rev-vdW-DF2 run on the reaction Ir(CH2CHCH2)2* → Ir(CH2CHCH2)(CH2CHCH)* + H* on Ir(100) (remark: this method missed its lab check) finished: E_a from the adsorbed reactant = 0.35 eV
RPBE//rev-vdW-DF2 run on reaction Rh(cod)(Cp)* → Rh(Cp)* + cod* on Rh(111) precovered with 10.2 H per nm², 1.57 nm² cell, cod: 1,5-cyclooctadiene (remark: any barrier to entering the layer is left out; DFT didn't follow the whole path) finished: E_TS relative to the gas-phase reactant = 2.40 eV
HISS run on P on Ge's site near the interface of GeO2 on Ge(001), 3.6 Å into the Ge from interface 1 (remark: one site in one model; the same calculation in HSE06 missed its lab check) finished: +1/-1 trap level above the germanium valence band edge = 0.80 eV
CCSD(T)//ωB97X-D3(BJ) run on the gas-phase dissociative ionization e⁻ + Ta(NEt)F3 → Ta(NEt)F2 + F⁺ + 2 e⁻ (remark: not checked against measurements) finished: thermochemical reaction threshold ΔE(0 K) = 23.80 eV
RPBE run on hcp cobalt, Pd–vacancy pair moving on the Co sublattice, path: the lowest for long-range travel finished: E_mig = 0.89 eV
r²SCAN run on Cu (copper) (space group Fm-3m, no. 225), (100) cleavage with Se replacing Cu atoms at the fracture plane, 1 Se per 4 primitive in-plane unit cells (planar density 3.92 × 10¹⁴ cm⁻²), electrically neutral cell, fracture plane between layers initially 1.79 Å apart finished: tensile stress across the cleavage plane when rigidly opened by 2.2 Å = 3.46 GPa
r²SCAN run on a Si dangling bond (backed by two N and one O) near the interface of Si2N2O on Si(001), 3.4 Å into the amorphous Si2N2O from interface 2, total charge 0, reaction: Si• + HF → Si-F + H (remark: one path at one site in one model; an end point may not be fully relaxed; not checked against measurements) finished: ΔE(∞), reactants and products each at infinite separation = -0.01 eV
PBEsol on HSE06 geometries run on C (space group Fd-3m), O on C's site next to O on C's site, charge +1, spin 1/2, about Cs symmetry, nucleus: O with 2 C at 1.40 Å, part of the defect, 2.03 Å from the atom with the most spin finished: ¹⁷O isotropic hyperfine coupling constant = -221 MHz, ¹⁷O dipolar hyperfine coupling T (A∥ = a_iso + 2T) = -13.9 MHz, ¹⁷O C_Q = -11.7 MHz, Voronoi spin population of the atom = 0.104 electrons
HSE06 ΔSCF on r2SCAN geometries run on zinc-blende cadmium telluride (space group F-43m, no. 216), Te on the Cd site, charge 0, atom: Cd with 4 Te at 2.76 to 2.88 Å, 4.6 Å from the defect (remark: such values missed their lab check, which had only other elements) finished: binding-energy shift of the Cd 3d photoemission peak from its position in the defect-free material = -0.20 eV
HSE run on diamond cubic silicon (space group Fd-3m, no. 227), Bi–Te complex (Bi_Si–Te_Si), charge 0, spin 1/2, about C3v symmetry, nucleus: Te with 3 Si at 2.57 to 2.58 Å and 1 Bi at 3.21 Å, part of the defect, 2.57 Å from the atom with the most spin (remark: probably depends on the cell's size; the isotropic part lacks core polarization; in a test radical the isotropic part was over 25% off the all-electron value) finished: Fermi contact hyperfine coupling of ¹²⁵Te = -2006 MHz, anisotropic ¹²⁵Te hyperfine constant b (A∥ = a + 2b) = -53.8 MHz
PBEsol ΔSCF on r2SCAN geometries run on ZB gallium arsenide, Be–Te complex (Be_Ga–Te_As), charge 0, atom: Te with 1 Be at 2.51 Å and 3 Ga at 2.67 Å, part of the defect (remark: such values missed their lab check, which had only other elements; one k-point can split like atoms by about 0.3 eV) finished: Te 3d core-level binding energy shift relative to substitutional Te on the As site in charge state +1 = -0.31 eV
r2SCAN+rVV10 run on 0.5 ML O(3-fold hollow)/W(110)-(2×1), surface W atom (bonded to O and 10 W, and to Cl of the adsorbate; 1.2 Å below the adsorbate-free surface's top heavy atom; one of 3 alike) beside the adsorbed product of the step HfCl4 → HfCl3* + Cl*, areal coverage of 0.88 per square nanometer (remark: the product may have lower forms) finished: W–O bond length = 2.07 Å, shortest W–W bond = 2.64 Å, longest W-W bond distance = 3.24 Å, length of the W-Cl bond to the adsorbed species = 2.65 Å
LAK on r2SCAN geometries run on low-density amorphous InGaZnO4 (5.24 g/cm³), O atom (neighbours Ga at 1.84 Å (which has 3 O), Ga at 1.85 Å (4 O), Zn at 2.13 Å (4 O); 3.4 Å from the defect) at an O vacancy holding one H (charge 0; as H on metal; the missing O was bonded to 2 Ga and 1 Zn; nearest metals Zn at 1.6 Å, Ga at 1.9 Å, Ga at 2.7 Å, Zn at 2.8 Å and Zn at 3.6 Å) (remark: not checked against measurements; a learned potential made the glass; this form is never the stable one in HSE06) finished: contact hyperfine parameter for O-17 = -43.4 MHz, oxygen-17 principal hyperfine parameter A of smallest magnitude = -31.8 MHz, ¹⁷O hyperfine tensor eigenvalue of second-largest magnitude = -32.1 MHz, ¹⁷O hyperfine principal value (largest in magnitude) = -66.4 MHz
HSE run on 4H-SiC (space group P63mc), interstitial Ru, 4H polytype, charge +1, spin 1/2, about Cs symmetry, nucleus: Ru with 6 Si at 2.14 to 2.63 Å and 6 C at 2.19 to 2.35 Å, part of the defect and with the most spin (remark: transition-metal guests' couplings missed their lab check; the orbital term is left out, and may be large) finished: ¹⁰¹Ru A-tensor principal component (smallest in magnitude) = 2.91 MHz, principal ¹⁰¹Ru hyperfine coupling constant (intermediate in magnitude) = 80.8 MHz, A(¹⁰¹Ru) principal component of largest magnitude = 82.0 MHz, core-polarization part of the isotropic ¹⁰¹Ru hyperfine coupling = 15.6 MHz
PBEsol at r2SCAN's lattice run on ZrSiO4 (zirconium silicate) (space group I4_1/amd, no. 141), Al–H complex (Al_Si–H_i), charge 0, C1 symmetry, local vibrational mode: the 2nd highest of 4, a bend or wag of H across its bond to O (remark: may lie within the host's longitudinal optical band) finished: harmonic frequency = 1128 1/cm
RPBE on rescaled r2SCAN geometries run on Mo (molybdenum) (space group Im-3m, no. 229), W_Mo-O_i pair, 2.05 Å pair in a 108-site cell, 2 host atoms common to both first shells, O–Mo coordination number 3 (remark: not checked against measurements) finished: binding energy of the complex (positive if association is favoured) = -0.102 eV